[B3LYP-D4/C-PCM] third transition state in the aqueous cleavage of the Hf-O bond of HfF3-OSi(OH)3 (a cluster model of a silicate of Hf) by H2O2 (keeping its O-O bond), 3 further explicit waters, etchant at 1 mol/L, a path on which the metal first binds the new group; at this point: Hf-O breaks: Hf-O distance (bond to the leaving group) = 2.854 Å, magnitude of the imaginary frequency = 88 cm-1
[ωB97X-D3(BJ)] product complex (PC) for Hf(CH3O)4 + HI → Hf(CH3O)3I + CH3OH (protolysis, gas phase), singlet: Hf-O distance (bond that the reaction breaks) = 2.32 Å, Hf-O Mayer bond order (bond that the reaction breaks) = 0.31, H-I distance (bond that the reaction breaks) = 2.86 Å, H-I Mayer bond order (bond that the reaction breaks) = 0.03, Hf-I distance (bond that the reaction forms) = 2.80 Å, Hf-I Mayer bond order (bond that the reaction forms) = 0.78
[ωB97X-D3(BJ)] reactant complex (RC) of the protolysis Hf(CH3O)2(NH2)2(g) + NH3(g) → Hf(CH3O)(NH2)3(g) + CH3OH(g), singlet: Hf-O distance (bond that the reaction breaks) = 1.99 Å, Hf-O Mayer bond order (bond that the reaction breaks) = 0.92, H-N distance (bond that the reaction breaks) = 1.01 Å, H-N Mayer bond order (bond that the reaction breaks) = 0.98, Hf-N distance (bond that the reaction forms) = 2.43 Å, Hf-N Mayer bond order (bond that the reaction forms) = 0.28
[B3LYP-D4/C-PCM] first transition state in the aqueous cleavage of the Hf-O bond of HfF3-OSi(OH)3 (a cluster model of a silicate of Hf) by HF, 3 further explicit waters, etchant at 1 mol/L, a path on which the metal first binds the new group; at this point: Hf-F forms and H transfer: Hf-O distance (bond to the leaving group) = 2.037 Å, magnitude of the imaginary frequency = 91 cm-1, Hf-F distance (forming bond) = 2.807 Å, angle between the forming bond and the bond to the leaving group = 70 degrees